DFT results

La5PSe4 (I4/mmm) was studied in r2SCAN+rVV10, where its density ρ equals 6.18 g/cm3, its energy above the convex hull of competing phases equals 16 meV/atom, its cohesive energy of the solid equals 5.75 eV atom⁻¹ and its electronic density of states at the Fermi level N(E_F) equals 0.53 per eV per atom.

Nd₂ScSi₂ (111) (P4/mbm, no. 127) was studied in r²SCAN, where its γ_surf equals 1.37 J/m².

Within G0W0 from r2SCAN, AsSe₂ (C2, no. 5) is found to have a bandgap calculated with G0W0 of 1.15 eV.

Within GGA-PBEsol, TiW₂Re (114) (Immm, no. 71) is found to have a vacuum work function of 4.40 eV.

A neutral vacancy on the Te sublattice in gallium(III) telluride (Ga₂Te₃) (Cc, no. 9) (at the Te-rich extreme) was studied in r2SCAN+rVV10, where its formation energy E_f equals 1.44 eV.

RbMoSbO₆ (Ima2, no. 46) was studied in HSE, where its V/N equals 15.5 Å^3/atom.

Within r²SCAN, a dilute B solute in V4GaC3 (P63/mmc) is found to have an enthalpy of solution of B substituting for C of 0.18 eV, an E_sol(B_C) at the solubility limit of 0.85 eV and a change in supercell volume on replacing one carbon atom with boron of 1.2 Å³.

anti-K2NiF4-type Ba₄Bi₂O was studied in r2SCAN+rVV10, where its bulk modulus equals 37 GPa.

YAl₇N₈ (Cm, no. 8) was studied in evGW0, where its theoretical VBM–CBM gap equals 5.22 eV.

Within r²SCAN, cubic zirconium nitride (100) (remark: on (100), N next to Zr, H to N and Zr) is found to have an activation barrier E_a for NH₃(ads) dissociation calculated with the r2SCAN functional of 0.88 eV, a NH₃ dissociation barrier starting from the gas-phase molecule at the r2SCAN level of 0.03 eV and an E_TS for NH₃ dissociation in r2SCAN of 0.028 eV.

NaSrBr₃ (Cmcm, no. 63) was studied in r²SCAN (remark: no self-trapped carrier was found), where its stabilization energy due to electron self-trapping equals 0.00 eV and its self-trapping energy of a metal- or metalloid-centered electron polaron equals 0.00 eV.

Within r²SCAN, Nb₂IrB₂ (110) (Pnnm, no. 58) is found to have a vacuum work function of 4.27 eV.

Within r²SCAN, V₅SiC₂ (Immm, no. 71) is found to have a density ρ of 5.75 g/cm3, an energy above the convex hull of competing phases of 93 meV/atom, a cohesive energy of the solid of 5.94 eV atom⁻¹ and an electronic density of states at the Fermi level N(E_F) of 0.55 per eV per atom.

Within r²SCAN, MnPd₃Ge₂ (P6̄2m, no. 189) is found to have a modulus of rigidity of 45 GPa and an E-modulus of 121 GPa.

Y₆GaS₄ (001) (Cmcm, no. 63) was studied in GGA-PBEsol, where its γ_surf equals 1.24 J/m².

Within r2SCAN+U, the (51-1) surface of Mg3FeO4 (C2/m) is found to have an E_ads(H₂O) on a metal or metalloid ion of -0.64 eV, an E_ads(NH₃) on a metal or metalloid ion of -0.63 eV and a ΔΔE_ads(H₂O − NH₃) at a metal/metalloid ion site of -0.01 eV.